Calculated properties

Task: estimate the GGA-PBEsol result for Hf3Zr2Co2 in C2/m, no. 12.
Answer: theoretical band gap 0.00 eV